{"compound": "amorphous In-Ga oxide (In:Ga = 1:5)", "system": "Ga atom (bonded to 6 O; to 5 O without the defect; 2.26 Å from the defect) at interstitial H (charge -1; as a hydroxyl; nearest metals Ga at 2.2 Å, Ga at 2.3 Å, Ga at 2.3 Å, Ga at 2.6 Å and Ga at 2.7 Å)", "method": "HSE06 on r2SCAN geometries", "remark": "such values missed their lab check; a learned potential made the glass; metals trap two of the electrons, and in HSE06 such forms are almost never as stable as charge +1; includes a lasting rearrangement of the glass", "gallium-71 quadrupolar coupling C_Q [MHz]": 18.0}
{"compound": "orthorhombic (Pca2_1) Hf₀.₅Zr₀.₅O₂(001) ferroelectric capacitor with Ti-terminated TiN(111) electrodes at zero bias", "system": "8 cation planes thick, ordered alloy, rock-salt TiN strained to fit the film, abrupt single-domain model, polarization counted from cubic fluorite, with 1/2 O removed and 1/2 F added for each outermost cation at its top interface, polarized toward the top interface", "method": "r2SCAN+rVV10", "remark": "not checked against measurements", "film-center-to-bulk ratio of out-of-plane polarization [%]": 97}